First-principles data

Calculations on a two-dimensional crystal of ordered Ta0.5Nb0.5Te2 with RPBE yield a DOS within ~0.2 eV of EF of 0.890 states/eV per atom.